- amorphous In-Ga-Zn-O (In:Ga:Zn = 2:1:3), O atom (bonded to 2 In and 1 Zn; 3.44 Å from the defect) at an O vacancy (charge +2; the missing O was bonded to 1 Ga and 3 Zn; nearest metals Zn at 2.2 Å, Ga at 2.2 Å, Zn at 2.2 Å, Zn at 2.6 Å and Ga at 3.2 Å): r2SCAN meta-GGA (remark: not checked against measurements; a learned potential made the glass; includes a lasting rearrangement of the glass; without the cell's charged background, about 0.2 eV higher per unit of positive charge; with the core hole its sign may differ) initial-state O 1s binding energy relative to the average for oxygen in the defect-free film -0.40 eV, initial-state O 1s core-level binding energy shift relative to the same atom in the defect-free structure 0.13 eV
- a-InGaO (In:Ga = 1:5), O atom (bonded to 3 Ga; 3.17 Å from the defect) at interstitial H (charge +1; as a hydroxyl; nearest metals Ga at 2.3 Å, Ga at 2.6 Å, Ga at 2.8 Å, Ga at 2.8 Å and Ga at 2.8 Å): r2SCAN meta-GGA (remark: not checked against measurements; a learned potential made the glass; without the cell's charged background, about 0.2 eV higher per unit of positive charge; with the core hole its sign may differ) initial-state O 1s binding energy relative to the average for oxygen in the defect-free film 0.29 eV, initial-state O 1s core-level binding energy shift relative to the same atom in the defect-free structure 0.15 eV
- a-GaZnO (Ga:Zn = 1:1), O atom (bonded to 1 Ga and 2 Zn; 3.10 Å from the defect) at an O vacancy holding one H (charge -1; as H on metal; the missing O was bonded to 2 Ga and 1 Zn; nearest metals Ga at 1.7 Å, Ga at 2.0 Å, Zn at 2.2 Å, Ga at 3.6 Å and Ga at 3.6 Å): r2SCAN meta-GGA (remark: not checked against measurements; a learned potential made the glass; metals trap two of the electrons; without the cell's charged background, about 0.2 eV higher per unit of positive charge; with the core hole its sign may differ) initial-state O 1s binding energy relative to the average for oxygen in the defect-free film -0.81 eV, initial-state O 1s core-level binding energy shift relative to the same atom in the defect-free structure -0.20 eV
- amorphous Ga-Zn oxide (Ga:Zn = 2:1), O atom (bonded to 3 Ga; 3.80 Å from the defect) at interstitial H (charge -1; as a hydroxyl; nearest metals Zn at 2.3 Å, Ga at 2.4 Å, Zn at 2.9 Å, Ga at 2.9 Å and Ga at 3.1 Å): r2SCAN meta-GGA (remark: not checked against measurements; a learned potential made the glass; metals trap two of the electrons; includes a lasting rearrangement of the glass; without the cell's charged background, about 0.2 eV higher per unit of positive charge; with the core hole its sign may differ) initial-state O 1s binding energy relative to the average for oxygen in the defect-free film 0.46 eV, initial-state O 1s core-level binding energy shift relative to the same atom in the defect-free structure -0.46 eV
- amorphous In-Ga-Zn-O (In:Ga:Zn = 5:1:3), O atom (bonded to 2 In and 2 Zn; 3.92 Å from the defect) at interstitial H (charge -1; as H on metal; nearest metals Zn at 1.7 Å, In at 1.9 Å, Zn at 2.6 Å, In at 3.2 Å and In at 3.3 Å): r2SCAN meta-GGA (remark: not checked against measurements; a learned potential made the glass; usually not the lowest form at this charge; includes a lasting rearrangement of the glass; without the cell's charged background, about 0.2 eV higher per unit of positive charge; with the core hole its sign may differ) initial-state O 1s binding energy relative to the average for oxygen in the defect-free film -0.04 eV, initial-state O 1s core-level binding energy shift relative to the same atom in the defect-free structure 0.02 eV
- amorphous In-Ga-Zn oxide (In:Ga:Zn = 1:3:6), O atom (bonded to 1 Ga and 3 Zn; 3.37 Å from the defect) at an O vacancy with one H 2.9 Å away (charge -1; as H on metal; the missing O was bonded to 1 Ga and 3 Zn; the metals nearest to the vacant site are Zn at 1.7 Å, Ga at 1.7 Å, Zn at 1.7 Å, Zn at 2.6 Å and Zn at 2.9 Å): r2SCAN meta-GGA (remark: not checked against measurements; a learned potential made the glass; metals trap two of the electrons, and in HSE06 such forms are almost never as stable as charge +1; without the cell's charged background, about 0.2 eV higher per unit of positive charge; with the core hole its sign may differ) initial-state O 1s binding energy relative to the average for oxygen in the defect-free film 0.68 eV, initial-state O 1s core-level binding energy shift relative to the same atom in the defect-free structure 0.08 eV
- amorphous In-Ga-Zn-O (In:Ga:Zn = 1:4:1), O atom (bonded to 1 Ga and 2 Zn; 3.04 Å from the defect) at an O vacancy (charge 0; the missing O was bonded to 1 In and 2 Ga; nearest metals In at 1.2 Å, Ga at 1.6 Å, Ga at 3.2 Å, Ga at 3.3 Å and Ga at 3.4 Å): r2SCAN meta-GGA (remark: not checked against measurements; a learned potential made the glass; includes a lasting rearrangement of the glass; with the core hole its sign may differ) initial-state O 1s binding energy relative to the average for oxygen in the defect-free film -0.56 eV, initial-state O 1s core-level binding energy shift relative to the same atom in the defect-free structure 0.11 eV
- amorphous In-Ga-Zn-O (In:Ga:Zn = 3:2:1), O atom (bonded to 1 In and 2 Ga; 3.09 Å from the defect) at an O vacancy holding one H (charge +1; as H on metal; the missing O was bonded to 2 In, 1 Ga and 1 Zn; nearest metals Ga at 1.8 Å, Zn at 2.1 Å, In at 2.2 Å, In at 2.5 Å and In at 3.4 Å): r2SCAN meta-GGA (remark: not checked against measurements; a learned potential made the glass; without the cell's charged background, about 0.2 eV higher per unit of positive charge; with the core hole its sign may differ) initial-state O 1s binding energy relative to the average for oxygen in the defect-free film -0.22 eV, initial-state O 1s core-level binding energy shift relative to the same atom in the defect-free structure -0.04 eV
- a-InZnO (In:Zn = 5:1), O atom (neighbours In at 2.17 Å (which has 4 O), In at 2.18 Å (5 O), In at 2.19 Å (6 O), In at 2.33 Å (6 O); 3.61 Å from the defect) at an O vacancy holding two H (charge 0; as two H on metals; the missing O was bonded to 2 In and 1 Zn; nearest metals Zn at 1.9 Å, In at 2.2 Å, In at 2.4 Å, Zn at 3.2 Å and In at 3.4 Å): r2SCAN meta-GGA (remark: not checked against measurements; a learned potential made the glass; the structure isn't a minimum in HSE06; with the core hole its sign may differ) initial-state O 1s binding energy relative to the average for oxygen in the defect-free film 0.18 eV, initial-state O 1s core-level binding energy shift relative to the same atom in the defect-free structure 0.52 eV
- amorphous In-Ga-Zn-O (In:Ga:Zn = 10:1:1), O atom (bonded to 2 In and 1 Zn; 3.14 Å from the defect) at an O vacancy holding two H (charge 0; as two H on metals; the missing O was bonded to 3 In and 1 Ga; nearest metals Ga at 1.8 Å, In at 2.3 Å, In at 2.4 Å, In at 2.5 Å and In at 3.6 Å): r2SCAN meta-GGA (remark: not checked against measurements; a learned potential made the glass; includes a lasting rearrangement of the glass; with the core hole its sign may differ) initial-state O 1s binding energy relative to the average for oxygen in the defect-free film -0.39 eV, initial-state O 1s core-level binding energy shift relative to the same atom in the defect-free structure -0.26 eV
- a-InGaO (In:Ga = 1:1), O atom (neighbours Ga at 1.90 Å (which has 4 O), In at 2.05 Å (5 O), In at 2.16 Å (5 O); 2.36 Å from the defect) at interstitial H (charge -1; as H on metal; nearest metals Ga at 1.7 Å, In at 1.9 Å, Ga at 2.9 Å, Ga at 3.0 Å and In at 3.5 Å): r2SCAN meta-GGA (remark: not checked against measurements; a learned potential made the glass; usually not the lowest form at this charge; without the cell's charged background, about 0.2 eV higher per unit of positive charge; with the core hole its sign may differ) initial-state O 1s binding energy relative to the average for oxygen in the defect-free film -0.54 eV, initial-state O 1s core-level binding energy shift relative to the same atom in the defect-free structure -0.89 eV
- a-GaZnO (Ga:Zn = 5:1), O atom (bonded to 1 Ga and 2 Zn; 3.15 Å from the defect) at interstitial H (charge +1; as a hydroxyl; nearest metals Ga at 2.4 Å, Ga at 2.4 Å, Ga at 2.5 Å, Ga at 2.9 Å and Zn at 3.1 Å): r2SCAN meta-GGA (remark: not checked against measurements; a learned potential made the glass; without the cell's charged background, about 0.2 eV higher per unit of positive charge; with the core hole its sign may differ) initial-state O 1s binding energy relative to the average for oxygen in the defect-free film -0.08 eV, initial-state O 1s core-level binding energy shift relative to the same atom in the defect-free structure 0.15 eV